When CoSr2O3 (Immm, No. 71) is calculated with LDA, the total magnetic moment per atom is 0.2 μ_B/atom.
When GaPOS3 (P1, No. 1) is calculated with LDA, the ΔH_f is -0.9 eV atom⁻¹.
We ran PET-OMAD-S (machine-learned potential) on Au5Y (P4/mmm, No. 123) and found that its lowest optical phonon frequency at Γ (imaginary shown as negative) is 54.04 cm-1.
When Ti2CAs (P63/mmc, No. 194) is calculated with r2SCAN, the unit cell dimension a is 3.202 Å, the c is 11.94 Å, the ρ_calc is 5.720 g/cc and the mean nearest-neighbour (NN) spacing is 2.281 Å.